Computed values

V2OF5 (Ima2) was studied in r²SCAN+U, where its largest atomic moment equals 1.54 μB, its magnetisation equals 0.26 T and its lead of parallel spins over the best other order equals 1 meV per magnetic atom. BaZnSe2 (I-42d) was studied in HSEsol, where its calculated least direct gap equals 2.37 eV, its density equals 5.49 g/cm³ and its energy above competing phases equals 110 meV/atom.